Computed values

Calculations on β-phase Ga2O3 (C2/m) at a doping level of 1.6×10²¹ cm⁻³ (Sb substituting for 4.17% of the Ga atoms) (periodic array of neutral dopants, site beside 6 O, at the undoped r2SCAN lattice, site symmetry m) with r2SCAN meta-GGA (remark: not checked against measurements; another form is close in energy, and other methods may prefer it) yield a lattice strain along a if the cell were freed of 0.726 %, a lattice strain along b if the cell were freed of 0.988 %, a lattice strain normal to a and b if the cell were freed of 0.509 %, a lattice strain Δa/a_0 normalised by the number of dopant atoms per unit volume of 4.67 Å^3 and a calculated strain-only band gap change ΔE_g on doping of -0.176 eV. With r2SCAN meta-GGA, we obtain for β-Ga2O3 (C2/m) with Sb on 1.67% of the Ga sites (6.3×10²⁰ cm⁻³) (periodic array of neutral dopants, site beside 6 O, at the undoped r2SCAN lattice, site symmetry m) (remark: not checked against measurements; another form is close in energy, and other methods may prefer it) a lattice strain along a if the cell were freed of 0.342 %, a lattice strain along b if the cell were freed of 0.376 %, a lattice strain normal to a and b if the cell were freed of 0.204 %, a lattice strain Δa/a_0 normalised by the number of dopant atoms per unit volume of 4.85 Å^3 and a calculated strain-only band gap change ΔE_g on doping of -0.073 eV. Calculations on β-Ga2O3 (C2/m) with B on 4.17% of the Ga sites (1.6×10²¹ cm⁻³) (periodic array of neutral dopants, site beside 4 O, at the undoped r2SCAN lattice, site symmetry m) with r2SCAN meta-GGA (remark: not checked against measurements; another form is close in energy, and other methods may prefer it) yield a lattice strain along a if the cell were freed of 0.442 %, a lattice strain along b if the cell were freed of -1.078 %, a lattice strain normal to a and b if the cell were freed of -0.265 %, a lattice strain Δa/a_0 normalised by the number of dopant atoms per unit volume of -1.89 Å^3 and a calculated strain-only band gap change ΔE_g on doping of 0.062 eV. Calculations on H-doped β-Ga2O3 (C2/m, 1.67% of O sites substituted, 9.5×10²⁰ cm⁻³) (periodic array of neutral dopants, site beside 3 Ga (1 of them tetrahedral), at the undoped r2SCAN lattice, site symmetry m) with r2SCAN meta-GGA (remark: not checked against measurements; another form is close in energy, and other methods may prefer it) yield a lattice strain along a if the cell were freed of 0.097 %, a lattice strain along b if the cell were freed of 0.291 %, a lattice strain normal to a and b if the cell were freed of 0.224 %, a lattice strain Δa/a_0 normalised by the number of dopant atoms per unit volume of 2.14 Å^3 and a calculated strain-only band gap change ΔE_g on doping of -0.048 eV.